rhombohedral WNb₂TaS₈ [No. 160], bromine at the sulfur position (site 5 of 8), sublattice concentration 1/24 by PET-OMAD-S (machine-learned potential) (remark: doubtful: it includes the strain energy of another functional's geometry) -> ΔE_sub -0.1 eV